Task: estimate the r2SCAN+U result for orthorhombic Fe3PaO8 in No. 65.
Answer: minimum optical phonon frequency at q = 0 101 cm^-1